Within r2SCAN meta-GGA, Ga4AlBN4Sb2 in Cm is found to have a density of states within about 0.4 eV of the Fermi level of 0.143 states/eV per atom.
Within HSE12s, HfZrTa4Mo2C6 in Pm (-0.75% biaxial strain in the (010) plane) is found to have a density of states within about 0.4 eV of the Fermi level of 0.178 states/eV per atom.